tetragonal V2Ni9Al (space group P4/mmm, no. 123) / r²SCAN / vanadium 3d occupation number per atom 3.9 / V 3d-band center vs. EF (occupied states) -3.03 eV / nickel 3d occupation number per atom 8.8 / Ni 3d-band center vs. EF (occupied states) -2.49 eV / aluminum 3p occupation number per atom 2.5 / Al 3p-band center vs. EF (occupied states) -4.55 eV